Computed values

crystal	case	functional	remark	result
(101)-oriented SiO2 in the alpha-cristobalite phase with 4.9 surface F atoms per nm²	etch step (*O)3SiF + HF(g) + H2O(g) → (*O)2SiF2 + *OH + H2O(g) (HF breaking the Si-O back bond, with H2O as the proton's relay), 1.63 nm² cell	HSE06-D3(BJ)//r2SCAN+rVV10 with a ωB97M-V cluster correction	r2SCAN+rVV10 missed its lab check on barriers; a lower path may exist	ΔE‡ relative to the adsorbed reactants 0.99 eV; E_TS (relative to separated reactants) 0.21 eV; E_a,rev (from adsorbed products) 0.63 eV
(2×1)-reconstructed Si(100) carrying one H on every dimer atom	etch step H2O2(g) → H2O (near the surface, with no covalent bond to it) + O (on the site's own Si and its neighbour Si), with the surface's Si-Si (the named bond) parted (the first reaction of H2O2 near the Si-Si dimer bond of (*O)(*Si)(*SiH)SiH; O inserted in one of its back bonds), 1.18 nm² cell	r2SCAN+rVV10	this method missed its lab check on barriers; another bond may react more easily	intrinsic barrier from the adsorbed state 0.52 eV; E_TS relative to the separated reactants 0.15 eV; reverse reaction barrier 5.97 eV; overall barrier (largest rise from any state to a later one) 0.52 eV